We ran LAK on r2SCAN geometries on a Ga atom (neighbours O at 1.82, 1.86, 1.87 and 1.89 Å; nearest metal In at 2.96 Å; 2.83 Å from the defect) at interstitial H (charge +1; as a hydroxyl; nearest metals In at 2.6 Å, In at 2.6 Å, Ga at 2.8 Å, Zn at 3.4 Å and In at 3.5 Å) in amorphous InGaZnO4 of low density (4.75 g/cm³) (remark: such values missed their lab check; a learned potential made the glass) and found that its quadrupole coupling C_Q of ⁷¹Ga is -20.4 MHz and its field-gradient asymmetry η is 0.80.
When a Ga atom (bonded to 4 O at 1.81 to 1.89 Å) (the lower in coupling of 2 such) in amorphous In-Ga oxide (In:Ga = 1:5) (defect-free, quenched sample 2) is calculated with r2SCAN with semicore states (remark: such values missed their lab check; a learned potential made the glass), the quadrupole coupling C_Q of ⁷¹Ga is -16.9 MHz.
We ran LAK on r2SCAN geometries on a Ga atom (bonded to 4 O; 2.01 Å from the defect) at an O vacancy (charge +2; the missing O was bonded to 3 Ga; nearest metals Ga at 1.9 Å, Ga at 2.0 Å, Ga at 2.1 Å, Ga at 2.7 Å and Ga at 2.9 Å) in amorphous Ga2O3 (remark: such values missed their lab check; a learned potential made the glass) and found that its quadrupole coupling C_Q of ⁷¹Ga is 8.0 MHz.
When a Ga atom (bonded to 4 O; 3.52 Å from the defect) at an O vacancy holding one H (charge +1; as H on metal; the missing O was bonded to 3 In; nearest metals In at 2.0 Å, In at 2.5 Å, Zn at 2.8 Å, In at 2.9 Å and In at 3.3 Å) in non-crystalline In–Ga–Zn oxide with [In]:[Ga]:[Zn] = 4:2:3 is calculated with HSE06 on r2SCAN geometries (remark: such values missed their lab check; a learned potential made the glass; the sign means little, as η is near 1), the quadrupole coupling C_Q of ⁷¹Ga is 15.8 MHz.
We ran HSE06 on r2SCAN geometries on a Ga atom (bonded to 5 O; 2.65 Å from the defect) at interstitial H (charge +1; as a hydroxyl; nearest metals Ga at 2.2 Å, Ga at 2.5 Å, Ga at 2.7 Å, In at 2.8 Å and Ga at 3.3 Å) in non-crystalline In–Ga–Zn oxide with [In]:[Ga]:[Zn] = 2:2:1 (remark: such values missed their lab check; a learned potential made the glass) and found that its quadrupole coupling C_Q of ⁷¹Ga is -9.0 MHz.
We ran HSE06 on r2SCAN geometries on a Ga atom (bonded to 4 O; 3.69 Å from the defect) at an O vacancy holding one H (charge -1; as H on metal; the missing O was bonded to 3 Ga; nearest metals Ga at 1.4 Å, In at 2.1 Å, Zn at 2.4 Å, Ga at 3.3 Å and Ga at 3.4 Å) in non-crystalline In–Ga–Zn oxide with [In]:[Ga]:[Zn] = 1:3:2 (remark: such values missed their lab check; a learned potential made the glass; metals trap two of the electrons, and in HSE06 such forms are almost never as stable as charge +1; the sign means little, as η is near 1) and found that its quadrupole coupling C_Q of ⁷¹Ga is -10.1 MHz.
We ran r2SCAN meta-GGA on a Ga atom (bonded to 4 O and 1 H; to 5 O without the defect; 2.08 Å from the defect) at an O vacancy holding one H (charge +1; as H on metal; the missing O was bonded to 1 In and 3 Ga; nearest metals Ga at 2.1 Å, Ga at 2.1 Å, In at 2.2 Å, Ga at 2.4 Å and Ga at 3.2 Å) in indium gallium oxide (amorphous, 1 In per 2 Ga) (remark: such values missed their lab check; a learned potential made the glass) and found that its quadrupole coupling C_Q of ⁷¹Ga is -16.1 MHz and its field-gradient asymmetry η is 0.34.
When a Ga atom (with a share of the trapped electrons; neighbours O at 1.88, 1.89 and 1.92 Å; nearest metal Ga at 2.59 Å; 1.58 Å from the defect) at an O vacancy (charge 0; the missing O was bonded to 2 Ga and 2 Zn; nearest metals Ga at 1.4 Å, Ga at 1.6 Å, Zn at 2.1 Å, Zn at 2.6 Å and Ga at 3.4 Å) in amorphous Ga-Zn oxide (Ga:Zn = 2:1) is calculated with HSE06 on r2SCAN geometries (remark: such values missed their lab check; a learned potential made the glass), the quadrupole coupling C_Q of ⁷¹Ga is -20.8 MHz and the field-gradient asymmetry η is 0.69.